First-principles data

[PET-OMAD-S+D3(BJ) (machine-learned potential)] Hf2Sn2Se3S5 in Cm, ultrathin sheet, 1 monolayer: cleaving energy = 0.56 J/m2
[MACE-MPA-0 (machine-learned potential)] TiTaSi4 in F222, As substituting for Si (As_{Si}) (14-fold site), 1/24 substitution: substitution energy E_sub = 0.34 eV
[WC] Ba2CdAs2 in Cmc21, (100) surface, 4.6 Å film: conduction band minimum below the vacuum level = 1.40 eV
[MACE-MPA-0+D3(BJ) (machine-learned potential)] WMo3S6Se2 in P-6m2, neutral W on the Mo site (W_{Mo}) (site 1 of 2), 36-atom supercell, elemental reference states: defect formation enthalpy ΔHf = 0.12 eV
[DFT-PBEsol] C15 Laves phase BaPd2 in Fd-3m, neutral Pd monovacancy (V_{Pd}), 24-atom supercell, Pd-rich conditions: defect formation enthalpy ΔHf = 1.61 eV
[DFT (r2SCAN)] Al2MnCu in P4/mmm, (110) surface, 5.9 Å film: magnetic moment per atom = 0.76 μB per atom
[PBE+D3(BJ)] Li2AuP in P-3m1, neutral Au on the P site (Au_{P}), +1.2% biaxial strain in the (0001) plane of the ordered structure, 72-atom supercell, referenced to the pure elements (remark: doubtful: it includes the strain energy of another functional's geometry): defect formation enthalpy ΔHf = 1.29 eV
[DFT-PBEsol] CaMg2Bi2 in P-3m1, neutral H in an interstitial position (H_{i}), 30-atom supercell, elemental reference states: defect formation enthalpy ΔHf = 1.07 eV
[PBE+D3(BJ)] Ga5AlN6 in Cm, neutral Ga vacancy (site 2 of 5), 36-atom cell: cell spin magnetic moment = 3 μB, largest single-site spin moment (m_max) = 0.550 μB
[DFT-PBEsol] La2MnGa6, film with its surfaces parallel to the (111) planes, approximately 10 Å thick, indexed in the ordered unit cell, with Cd on the outermost Ga sites: electronic density of states near the Fermi level (within about 0.2 eV) = 0.983 states/eV per atom, DOS spin polarization near EF = -2.34 %, largest single-site spin moment (m_max) = 3.054 μB
[hybrid DFT (HSE06)] tin diselenide, ultrathin sheet, +1.5% in-plane biaxial strain: computed largest spacing between adjacent energy levels near the Fermi level = 1.525 eV, computed E_LUMO − E_HOMO = 1.525 eV
[PW91] scandium aluminate in R3c: E_f = -3.28 eV atom⁻¹
[DFT (r2SCAN)] In3Ga2P5(100) surface in I-4m2, 8.2 Å slab: conduction band minimum below the vacuum level = 3.91 eV
[DFT (r2SCAN)] Au5CuSn6 in R-3, neutral Sn monovacancy (V_{Sn}), 24-site supercell: mean outward displacement of first-shell atoms from the defect site = -0.003 angstrom, displacement d_max of the most displaced host atom = 0.114 angstrom
[SevenNet-l3i5 (machine-learned potential)] SrSc2HfGe2(100) surface in I4mm, 6.3 Å slab: surface energy per unit area = 0.81 J/m2
[DFT-PBE] AlGa3B2P6 in Pm: effective mass of electrons = 0.49 m_e